β-ZrF4(100) with one added ZrF4 unit, reaction Zr(HCOO)3* + F* + HCOOH(g) → Zr(HCOO)4* + HF(g) at the added Zr atom (originally bonded to 6 F), 1.54 nm² surface cell
functional: ωB97M-V//r2SCAN+rVV10
remark: not checked against measurements
ΔE_uptake of the ligand: 0.10 eV

fluorinated (-111) facet of m-ZrO2 carrying 18.0 F per square nanometre, reaction Zr* + NMe3(g) → Zr(NMe3)* at a top Zr atom (originally bonded to 6 F; already out on the surface, 6.4 Å from its lattice site), rebuilt surface geometry, in-plane cell area 1.33 nm²
functional: r2SCAN+rVV10
remark: not checked against measurements; the surface has many rebuilt forms, and lower ones may exist; the surface is metastable, as it has a lower form
ΔE_uptake of the ligand: -1.85 eV

GaF3(01-12) with a single GaF3 unit added, reaction Ga(HCOO)* + F* + HCOOH(g) → Ga(HCOO)2* + HF(g) at the added Ga atom (originally bonded to 6 F), 2.01 nm² surface cell
functional: r2SCAN+rVV10
remark: not checked against measurements; a state may be metastable
ΔE_uptake of the ligand: -0.64 eV

α-AlF3(01-12) with one extra AlF3 formula unit, reaction Al(OiPr)2* + F* + iPrOH(g) → Al(OiPr)3* + HF(g) at the added Al atom (originally bonded to 5 F), 1.92 nm² surface cell
functional: rev-vdW-DF2//r2SCAN+rVV10
remark: not checked against measurements
ΔE_uptake of the ligand: 0.29 eV